Simulation summary

Q: What does PBEsol ΔSCF on r2SCAN+rVV10 geometries give for a surface Si atom (bonded to 3 Si, and to Hf of the adsorbate; 1.0 Å below the adsorbate-free surface's top heavy atom) beside intact adsorbed HfCl4 on clean Si(111) 2×2, adatom/rest-atom reconstructed (adsorbate coverage of 0.65 per nm²) (remark: its lab check passed, but had no case like this; the real surface's full reconstruction is left out; partly dissociated, with a bond stretched by over 18%; at best metastable, as a reacted form is lower)?
A: The BE(Si 2p3/2) relative to E_vac of the surface prior to adsorption (single-line experimental calibration) is 103.96 eV and the EB(Si 2p3/2) − EB(substrate Si 2p3/2) is -0.27 eV.